DFT results

ordered Mg0.25Zn0.75Se in P-43m, no. 215, Ar interstitial (Ar_{i}), ordered phase of the alloy by r²SCAN with HSE06 band edges (remark: the carriers may be the host's own; a lower state may be missing; the guest may have taken a host atom's site) -> ZPL energy for electron capture by the +2 charge state 1.80 eV, E_rel (e⁻ capture at q = +2) 1.63 eV, mean phonon energy ħω for electron capture at q = +2 20 meV, lower limit of the Huang-Rhys parameter for electron capture at q = +2 81.3, classical electron capture barrier ΔEb (initial charge +2) 0.00 eV